DFT results

Calculations on ZrMoTe4 (space group P-6m2) (+3% (0001) biaxial strain) with rev-vdW-DF2 yield a V/N of 29.0 A^3/atom.